## AsCdGaS (R3m)
PBEsol+D3(BJ) results
computed smallest direct gap: 0.415 eV

## CdO (I4/mcm), (1 1 0) slab, 10.8 Å film
r²SCAN results
computed smallest direct gap: 1.255 eV
measured: bulk CdO (rock salt, Fm-3m): smallest direct gap 2.3 eV

## HKO (P2$_1$/c), (0 1 0) slab, 9.8 Å film
HSEsol results
computed smallest direct gap: 4.375 eV

## Cu$_2$SeSnTe$_3$Zn (Cm), (0 1 0) slab, 8.5 Å film
DFT-LDA results
computed smallest direct gap: 1.061 eV